Computed values

PBEsol run on Cl1 Na1 O2 [C2/c, #15], bromine on the chlorine site (BrCl), 1/6 substitution finished: theoretical widest gap near the Fermi level = 2.187 eV, theoretical gap between filled and empty levels = 2.187 eV
HSE06 run on BaSrBiSbO6 [R3], Pb substituting for Bi, 1 in 4 (remark: doubtful: a hybrid seldom loses a moment, so this one has probably kept a false state from its start) finished: theoretical widest gap near the Fermi level = 1.949 eV, theoretical gap between filled and empty levels = 0.000 eV, net spin moment of the cell = 0.000 μB, largest spin moment on one atom = 0.000 μB
HSE06 run on Al9 As2 Ge1 In2 Sb10 [Cm, #8], far configuration finished: theoretical widest gap near the Fermi level = 0.548 eV, theoretical gap between filled and empty levels = 0.000 eV
TPSSh run on SnZrCl6 [R-3], neutral Sn vacancy, 32-atom cell (remark: doubtful) finished: theoretical widest gap near the Fermi level = 1.423 eV
HSE06 run on ordered In0.75Ga0.125Al0.125N [Cm, #8], neutral vacant indium site (VIn) (site 2 of 6), calculated in a cell of 32 atoms finished: theoretical widest gap near the Fermi level = 0.861 eV, theoretical gap between filled and empty levels = 0.861 eV, net spin moment of the cell = 3 μB, largest spin moment on one atom = 0.723 μB
HSE06 run on kesterite-type CZTS, phosphorus on the zinc site (PZn), 1/4 substitution finished: theoretical widest gap near the Fermi level = 0.642 eV, theoretical gap between filled and empty levels = 0.000 eV
HSE06 run on Ba2 O3 Sr1 [Immm, #71] finished: theoretical widest gap near the Fermi level = 3.526 eV, theoretical gap between filled and empty levels = 3.526 eV
rVV10 run on ordered Ga0.75Al0.25As [Pmm2, #25], neutral aluminum-on-gallium antisite (AlGa) (site 2 of 2), calculated in a cell of 32 atoms finished: theoretical widest gap near the Fermi level = 0.638 eV, theoretical gap between filled and empty levels = 0.638 eV; vs observed: Ga0.75Al0.25As (alloy, F-43m): band gap 1.81 eV (film, 300 K, direct, reflectivity)
AM05 run on HgZn2SSe2 [Pm], neutral Zn vacancy (site 1 of 4), 24-atom cell finished: theoretical widest gap near the Fermi level = 0.610 eV, theoretical gap between filled and empty levels = 0.000 eV
optB88-vdW run on ordered AgTe0.5S0.5 [Pc, #7], neutral vacant silver site (VAg) (next to 3 Ag, 1 S and 2 Te), calculated in a cell of 32 atoms finished: theoretical widest gap near the Fermi level = 0.285 eV, theoretical gap between filled and empty levels = 0.000 eV
r²SCANh run on Ag2 Sn1 Te3 [Cc, #9] (remark: doubtful) finished: theoretical widest gap near the Fermi level = 0.400 eV, theoretical gap between filled and empty levels = 0.400 eV; vs observed: Ag2 Sn1 Te3 (phase not stated): band gap 0.08 eV (thermal gap, transport)
HSE06 run on AgCuCdSiS4 [I-4], Au substituting for Cd, 1 in 4 finished: theoretical widest gap near the Fermi level = 1.717 eV, theoretical gap between filled and empty levels = 0.000 eV
HISS run on Al1 As1 Ga2 P2 [Pmm2, #25], indium on the aluminum site (InAl) (next to 2 As and 2 P), 1/4 substitution finished: theoretical widest gap near the Fermi level = 2.223 eV, theoretical gap between filled and empty levels = 2.223 eV
HISS run on ordered Sn0.5Ge0.125Si0.375 [Amm2, #38], neutral germanium-on-silicon antisite (GeSi) (next to 2 Si and 2 Sn), calculated in a cell of 32 atoms finished: theoretical widest gap near the Fermi level = 0.762 eV, theoretical gap between filled and empty levels = 0.762 eV
HISS run on Cd3 Se2 Te1 [Fdd2, #43] finished: theoretical widest gap near the Fermi level = 1.749 eV, theoretical gap between filled and empty levels = 1.749 eV
LDA run on Ca3 N3 V1 [Cmcm, #63] finished: theoretical widest gap near the Fermi level = 0.513 eV, theoretical gap between filled and empty levels = 0.513 eV